Computed values

At the RPBE level, F at the Σ = 9 (221)[1-10] symmetric tilt grain boundary in fcc Ir (solute coverage 1.13 atoms/nm²) (remark: the same calculation in r2SCAN missed its lab check) shows a segregation energy from its most stable site in bulk Ir (negative if bound) (most stable site) of -1.66 eV. According to RPBE, H diffusion along the coherent interface of Ir(111) with Ru(0001) (1:1 surface cells in registry, relative rotation 0°, ruthenium strained by 0.5% and 0.5%) (remark: the same calculation in r2SCAN missed its lab check; an idealized interface; the defect probably lies lower away from the interface) has a segregation energy from its most stable site in bulk Ir (negative if bound) of -0.33 eV. At the r2SCAN level, Th migration along the coincidence-lattice interface of Ir(111) with Si-terminated 3C-SiC(111) (lattices matched 4:3 by surface cells, in-plane rotation 30°, SiC lattice strained to fit by 1.9% and 1.9%) (remark: this method missed its lab check; an idealized interface) shows a segregation energy from its most stable site in bulk Ir (negative if bound) of -1.76 eV. According to PBEsol, Mo atom migration along the coincidence-matched Ir(111)/TiN(111) heterointerface with Ti-terminated TiN (lattices matched 16:13 by surface cells, in-plane rotation 13.9°, TiN lattice strained to fit by 0.8% and 0.8%) (remark: the same calculation in r2SCAN missed its lab check; an idealized interface; metastable, as the host can rebuild around the defect) has a segregation energy from its most stable site in bulk Ir (negative if bound) of 0.17 eV. At the r2SCAN level, diffusion of Mg along the Ir(111)–α-quartz SiO<sub>2</sub>(0001) coincidence boundary, SiO<sub>2</sub> being O-terminated (lattices matched 13:4 by surface cells, in-plane rotation 13.9°, SiO<sub>2</sub> lattice strained to fit by -0.4% and -0.4%) (remark: this method missed its lab check; an idealized interface; may depend on the cell's width; metastable, as the host can rebuild around the defect; the defect probably lies lower away from the interface) shows a segregation energy from its most stable site in bulk Ir (negative if bound) of -3.13 eV.